Simulation summary

We ran r2SCAN+rVV10 on a full inhibitor layer of butyltrihydroxysilane (bound by Si(nBu)(OH)3 → SiC4H11O3* + ½ H2) on pristine TiN(100) (1.78 nm² cell, 5.6 molecules per nm²) (remark: its electronic state is in doubt) and found that its work function is 3.66 eV.
When an unsupported (111) film with a thickness of 1.76 nm, made of Rh (space group Fm-3m) (8 atomic layers, with 8 H atoms/nm² adsorbed in an ordered layer on the top face) is calculated with r2SCAN (remark: this method missed its lab check on elements' work functions; magnetic here, unlike the bulk, perhaps spuriously), the work function (mean of the top and bottom faces) is 5.18 eV.